r²SCAN gives Zr₆CoIn₂ (P-62m) a logarithmic volume derivative of the magnetic moment of 0.75 and a bulk modulus −V(∂P/∂V) of 105 GPa.